| Formula | Space group | Case | Functional | Bader charge of W (in the lowest state) [e] | Magnetic moment of W (in the lowest state) [μB] | Relaxation volume (in the lowest state) [Å³] | Shortest W-Ru distance (in the lowest state) [Å] | Shortest W-Al distance (in the lowest state) [Å] |
|---|---|---|---|---|---|---|---|---|
| Ru2Al3 | No. 139 | tungsten diffusion by exchange with a vacancy, substitutional on the Al site, paired with V_Al | DFT-r2SCAN | 0.81 | 0 | -3.7 | 2.57 | 2.91 |